| Crystal | Symmetry | Functional | Real part ε1 of the complex permittivity for 633 nm light | Absorptive part ε2 of the complex permittivity for 633 nm light |
|---|---|---|---|---|
| AgIr3Sb4Sr2 | P-4m2 | r²SCAN | -3.3 | 8.6 |